Simulation summary

[r2SCAN+U] trigonal GeMoO₆Pa in #163: E_f = -2.6 eV atom⁻¹